Simulation summary

Compound  Theory  Remark  Log10 of the desorption rate constant in s⁻¹ (200 °C)  Log10 of the desorption rate constant in s⁻¹ (300 °C)  Log10 of the desorption rate constant in s⁻¹ (400 °C)
HCOOH adsorbed on Cu(111)  detailed balance with unit sticking on r2SCAN+rVV10//rev-vdW-DF2  the same calculation in rev-vdW-DF2 missed its lab check on binding energies  9.8  10.8  11.5
atomic Br adsorbed on Si-terminated C49-TiSi2(021) (axes a < c < b)  detailed balance with unit sticking on r2SCAN+rVV10//rev-vdW-DF2  the same calculation in rev-vdW-DF2 missed its lab check on binding energies  -21.6  -15.3  -10.9
MoOI adsorbed on Mo(321)  detailed balance with unit sticking on rev-vdW-DF2  this method missed its lab check on binding energies  -60.9  -47.1  -37.4
SiCl3CH3 adsorbed on Si-terminated TiSi(210) (axes b < c < a)  detailed balance with unit sticking on r2SCAN+rVV10//rev-vdW-DF2  the same calculation in rev-vdW-DF2 missed its lab check on binding energies  10.0  11.0  11.7
H$_2$O(ads) on TiN(100) with N/Ti termination  detailed balance with unit sticking on rev-vdW-DF2  this method missed its lab check on binding energies  9.5  10.4  11.1
(111)-oriented Al$_3$Sc with Al(N(CH$_3$)$_2$)2Br adsorbed on its Al/Sc-terminated surface  detailed balance with unit sticking on rev-vdW-DF2  this method missed its lab check on binding energies  -2.5  1.3  4.0
adsorbed SiF$_4$ on the Mo–Si-terminated t-MoSi$_2$(110) surface (t = tetragonal)  detailed balance with unit sticking on optB88-vdW//rev-vdW-DF2  the same calculation in rev-vdW-DF2 missed its lab check on binding energies  11.7  12.1  12.4
C2H4 adsorbed on Al/Ni-terminated NiAl(110)  detailed balance with unit sticking on rev-vdW-DF2  this method missed its lab check on binding energies  11.4  12.1  12.6
CH$_2$CHOH* on Ir(111)  detailed balance with unit sticking on r2SCAN+rVV10//rev-vdW-DF2  the same calculation in rev-vdW-DF2 missed its lab check on binding energies  -0.6  2.7  5.0
HfN(100) slab, Hf/N-terminated, with adsorbed atomic I  detailed balance with unit sticking on optB88-vdW//rev-vdW-DF2  the same calculation in rev-vdW-DF2 missed its lab check on binding energies; the program warned about an electronic state  -26.3  -19.3  -14.4
C$_2$H$_2$* on Ru(10-11)  detailed balance with unit sticking on RPBE//rev-vdW-DF2  the same calculation in rev-vdW-DF2 missed its lab check on binding energies  -10.7  -5.9  -2.6
adsorbed MoCl$_3$ on β-phase Mo$_2$N(001) with a mixed Mo–N termination  detailed balance with unit sticking on rev-vdW-DF2  this method missed its lab check on binding energies; some starts fell apart, so it may be short-lived  -37.0  -27.3  -20.6
Ni(CH2CHCH2)Cp adsorbed on Ni/Si-terminated NiSi(111)  detailed balance with unit sticking on rev-vdW-DF2  this method missed its lab check on binding energies  -1.3  2.1  4.5
BH$_2$OC(CH$_3$)(CHC(CH$_3$)(O)) on Ni(111)  detailed balance with unit sticking on rev-vdW-DF2  this method missed its lab check on binding energies  2.8  5.7  7.6
adsorbed cyclo[CH(SiCl$_3$)CHCHCHCH] on the Si-terminated TaSi$_2$(10-12) surface  detailed balance with unit sticking on optB88-vdW//rev-vdW-DF2  the same calculation in rev-vdW-DF2 missed its lab check on binding energies  6.2  8.5  10.0
AlFI2 adsorbed on Al/Co-terminated CoAl(110)  detailed balance with unit sticking on r2SCAN+rVV10//rev-vdW-DF2  the same calculation in rev-vdW-DF2 missed its lab check on binding energies; an adsorbate has partly split; some starts fell apart, so it may be short-lived; the slab's lower magnetic state isn't used  -23.2  -16.1  -11.2
Al(N(CH3)2)I2 adsorbed on Al-terminated θ-CuAl2(001)  detailed balance with unit sticking on RPBE//rev-vdW-DF2  the same calculation in rev-vdW-DF2 missed its lab check on binding energies  7.3  9.2  10.6
NH$_3$ on N-terminated ε-TaN(10-11)  detailed balance with unit sticking on r2SCAN+rVV10//rev-vdW-DF2  the same calculation in rev-vdW-DF2 missed its lab check on binding energies  -2.9  0.2  2.5
AlCl* on Rh(211)  detailed balance with unit sticking on rev-vdW-DF2  this method missed its lab check on binding energies  -26.5  -19.1  -14.0
cyclo[CH(SiCl3)CHCHCHCH] adsorbed on Si-terminated CoSi2(111)  detailed balance with unit sticking on r2SCAN+rVV10//rev-vdW-DF2  the same calculation in rev-vdW-DF2 missed its lab check on binding energies  9.3  10.7  11.7
CH$_3$I adsorbate on Al-terminated γ-TiAl (110)  detailed balance with unit sticking on rev-vdW-DF2  this method missed its lab check on binding energies  10.9  11.5  11.9
WO$_2$ adspecies on the Si termination of tetragonal WSi$_2$(112)  detailed balance with unit sticking on RPBE//rev-vdW-DF2  the same calculation in rev-vdW-DF2 missed its lab check on binding energies; the surface itself rearranges  -33.3  -24.4  -18.2
SiI$_2$ adsorbed on Ni-terminated δ-Ni$_2$Si(100) (axes b < a < c)  detailed balance with unit sticking on r2SCAN+rVV10//rev-vdW-DF2  the same calculation in rev-vdW-DF2 missed its lab check on binding energies; a bond is so stretched that an adsorbate may be little more than its pieces  -24.5  -17.2  -12.2
Al(N(CH$_3$)$_2$)I2(ads) on Al$_3$Ti(110) with outermost Al layer  detailed balance with unit sticking on RPBE//rev-vdW-DF2  the same calculation in rev-vdW-DF2 missed its lab check on binding energies  5.0  7.4  9.0